Calculations on a neutral Ag-site vacancy in intermetallic BaAgBi (P63/mmc) (24-atom simulation cell) with DFT-r2SCAN yield a calculated highest occupied to lowest unoccupied eigenvalue gap of 0.000 eV. Calculations on a Fe atom occupying an In lattice site in scandium indium nitride ScInN2 (R-3m) (substituted fraction x = 1/8) with DFT-HSE06 yield a calculated highest occupied to lowest unoccupied eigenvalue gap of 1.738 eV, a total spin magnetic moment of the cell of 5 μ_B and a largest local magnetic moment (spin contribution) of 3.928 μ_B.